First-principles data

[DD-r2SCAN] m-HfO2, interstitial N paired with Ta substituting for Hf, ground-state configuration in each charge state (remark: the pair may not be bound; not checked against measurements): trace of the relaxation volume tensor for q = +2, E_F at the VBM = -2.9 Å^3, relaxation volume at charge +2, Fermi level at the bottom of the conduction band = -0.4 Å^3, dΔE_f/dε for (001) in-plane biaxial strain (positive in tension), q = +2, ε_F = 0 at the VBM = 4 meV/%, first derivative of the defect formation energy with respect to tensile strain, [100] uniaxial stress, q = +2, Fermi level pinned at the top of the valence band = 79 meV/%